Calculated properties

| Crystal | Symmetry | Case | Theory | Result |
|---|---|---|---|---|
| cesium silver antimony bromide | Fm-3m, no. 225 | on the lattice of Cs2AgSbI6 | PW91 | theoretical smallest direct gap 1.790 eV |
| Pt2AgZn | P4/mmm, no. 123 | - | GGA-PBEsol | formation energy -0.29 eV per atom |